Calculated properties

## Pca2₁ Hf₀.₇₅Zr₀.₂₅O₂ with 6.25% Mg on cation sites, compensated by vacancies on 3.12% of O sites, σ = 0, Hf₂₃Zr₇Mg₂O₆₂ SQS (one configuration), monodomain, direction 1 = longest axis, direction 3 = +P defined from the fluorite structure
r2SCAN+rVV10 results
clamped-ion term e33^(0): 0.53 C/m2
e33^int: -1.38 C/m2
clamped-ion C33: 444 GPa

## Pca2₁ HfO₂ with 12.5% Y on cation sites, compensated by vacancies on 3.12% of O sites, single-domain (111) epitaxial film at -2% in-plane biaxial strain, single Hf₂₈Y₄O₆₂ SQS, 1 ∥ long axis, 3 ∥ polarization defined relative to the fluorite phase
r2SCAN+rVV10 results
clamped-ion term e33^(0): 0.49 C/m2
e33^int: -1.56 C/m2
clamped-ion C33: 456 GPa

## wurtzite GaN alloyed with Be and Zr at 25% and 25% of the cation sites, respectively, fully relaxed, single Ga₂₄Be₁₂Zr₁₂N₄₈ SQS, single domain
r2SCAN+rVV10 results
clamped-ion term e33^(0): -0.78 C/m2
e33^int: 2.48 C/m2
clamped-ion C33: 401 GPa

## Pca2₁ HfO₂ with 18.8% Eu on cation sites, compensated by vacancies on 4.69% of O sites, σ = 0, Hf₂₆Eu₆O₆₁ SQS (one configuration), monodomain, direction 1 = longest axis, direction 3 = +P defined from the fluorite structure
r2SCAN+rVV10 results
remark: the polar phase is strongly distorted; a more distorted form of the stress-free polar phase is lower; functionals disagree widely
clamped-ion term e33^(0): 0.39 C/m2
e33^int: -1.80 C/m2